| Crystal | System | Theory | Remark | Result |
|---|---|---|---|---|
| amorphous In-Ga-Zn oxide (In:Ga:Zn = 1:3:6) | Zn atom (bonded to 3 O and 1 H; to 4 O without the defect; 2.15 Å from the defect) at an O vacancy holding two H (charge +2; as one H on metal and a hydroxyl; the missing O was bonded to 1 In, 1 Ga and 2 Zn; nearest metals Ga at 1.9 Å, Zn at 2.0 Å, Zn at 2.2 Å, In at 3.1 Å and Ga at 3.5 Å) | LAK on r2SCAN geometries | such values missed their lab check; a learned potential made the glass | zinc-67 quadrupolar coupling C_Q 45.9 MHz |
| amorphous In-Ga-Zn oxide (In:Ga:Zn = 1:3:2) | Zn atom (bonded to 4 O; 3.83 Å from the defect) at an O vacancy (charge 0; the missing O was bonded to 1 In, 1 Ga and 2 Zn; nearest metals Ga at 1.4 Å, Zn at 1.4 Å, In at 2.5 Å, Zn at 2.7 Å and Zn at 3.4 Å) | LAK on r2SCAN geometries | such values missed their lab check; a learned potential made the glass | zinc-67 quadrupolar coupling C_Q 9.4 MHz |
| amorphous In-Ga-Zn oxide (In:Ga:Zn = 5:1:3) | Zn atom (bonded to 5 O; to 4 O without the defect; 2.98 Å from the defect) at an O vacancy holding one H (charge +1; as H on metal; the missing O was bonded to 3 In and 1 Zn; nearest metals Zn at 1.6 Å, In at 2.1 Å, In at 2.6 Å, Zn at 3.0 Å and In at 3.0 Å) | r²SCAN | such values missed their lab check; a learned potential made the glass | zinc-67 quadrupolar coupling C_Q 16.4 MHz; asymmetry parameter of the nuclear quadrupole interaction 0.34 |
| amorphous InGaZnO<sub>4</sub> quenched at 270 K/ps | Zn atom (bonded to 4 O and 1 H; to 5 O without the defect; 1.70 Å from the defect) at an O vacancy holding two H (charge +2; as one H on metal and a hydroxyl; the missing O was bonded to 2 In and 2 Zn; nearest metals Zn at 1.7 Å, Zn at 1.9 Å, In at 2.9 Å, In at 3.4 Å and Ga at 3.5 Å) | LAK on r2SCAN geometries | such values missed their lab check; a learned potential made the glass; includes a lasting rearrangement of the glass | zinc-67 quadrupolar coupling C_Q -14.2 MHz |
| non-crystalline In–Ga–Zn oxide with [In]:[Ga]:[Zn] = 4:2:3 | Zn atom (bonded to 4 O; 3.03 Å from the defect) at an O vacancy holding one H (charge +1; as H on metal; the missing O was bonded to 1 In, 1 Ga and 1 Zn; nearest metals Ga at 1.9 Å, Zn at 2.3 Å, In at 2.6 Å, Zn at 3.0 Å and In at 3.5 Å) | HSE06 on r2SCAN geometries | such values missed their lab check; a learned potential made the glass | zinc-67 quadrupolar coupling C_Q 51.6 MHz |
| amorphous In-Ga-Zn oxide (In:Ga:Zn = 3:2:1) | Zn atom (bonded to 5 O; 2.83 Å from the defect) at interstitial H (charge -1; as H on metal; nearest metals In at 1.7 Å, Zn at 2.8 Å, In at 3.1 Å, Ga at 3.2 Å and Ga at 3.2 Å) | LAK on r2SCAN geometries | such values missed their lab check; a learned potential made the glass; usually not the lowest form at this charge | zinc-67 quadrupolar coupling C_Q 19.1 MHz |
| amorphous ternary oxide containing gallium and zinc in a mole ratio of 2 to 1 | Zn atom (bonded to 4 O; 4.00 Å from the defect) (the lower in coupling of 2 such) at an O vacancy (charge 0; the missing O was bonded to 3 Ga; nearest metals Ga at 1.4 Å, Ga at 1.6 Å, Ga at 2.3 Å, Ga at 3.4 Å and Zn at 3.4 Å) | HSE06 on r2SCAN geometries | such values missed their lab check; a learned potential made the glass | zinc-67 quadrupolar coupling C_Q -30.1 MHz |
| amorphous ternary oxide containing indium and zinc in a mole ratio of 1 to 1 | Zn atom (bonded to 4 O; 3.79 Å from the defect) at an O vacancy holding two H (charge 0; as two H on metals; the missing O was bonded to 4 In; nearest metals In at 2.1 Å, In at 2.2 Å, In at 2.2 Å, In at 2.3 Å and Zn at 3.5 Å) | LAK on r2SCAN geometries | such values missed their lab check; a learned potential made the glass | zinc-67 quadrupolar coupling C_Q 17.2 MHz |
| non-crystalline In–Ga–Zn oxide with [In]:[Ga]:[Zn] = 3:1:2 | Zn atom (bonded to 3 O; to 4 O without the defect; 1.48 Å from the defect) at an O vacancy (charge 0; the missing O was bonded to 3 In and 1 Zn; nearest metals Zn at 1.5 Å, In at 2.0 Å, In at 2.4 Å, In at 2.7 Å and In at 3.4 Å) | r²SCAN | such values missed their lab check; a learned potential made the glass; includes a lasting rearrangement of the glass; the sign means little, as η is near 1 | zinc-67 quadrupolar coupling C_Q 4.7 MHz; asymmetry parameter of the nuclear quadrupole interaction 0.94 |
| amorphous ternary oxide containing gallium and zinc in a mole ratio of 1 to 2 | Zn atom (bonded to 4 O at 1.91 to 2.05 Å), pristine structure from quench run 2 | LAK on r2SCAN geometries | such values missed their lab check; a learned potential made the glass | zinc-67 quadrupolar coupling C_Q -23.2 MHz |
| non-crystalline In–Ga–Zn oxide with [In]:[Ga]:[Zn] = 1:1:4 | Zn atom (bonded to 4 O; 3.13 Å from the defect) at interstitial H (charge +1; as a hydroxyl; nearest metals Zn at 2.4 Å, Ga at 2.5 Å, Zn at 2.7 Å, Zn at 2.7 Å and Zn at 2.7 Å) | r²SCAN | such values missed their lab check; a learned potential made the glass; includes a lasting rearrangement of the glass | zinc-67 quadrupolar coupling C_Q 32.6 MHz; asymmetry parameter of the nuclear quadrupole interaction 0.27 |
| amorphous In-Ga-Zn oxide (In:Ga:Zn = 2:1:1) | Zn atom (bonded to 5 O at 1.97 to 2.19 Å), defect-free, quenched sample 7 | r²SCAN | such values missed their lab check; a learned potential made the glass | zinc-67 quadrupolar coupling C_Q 21.5 MHz; asymmetry parameter of the nuclear quadrupole interaction 0.47 |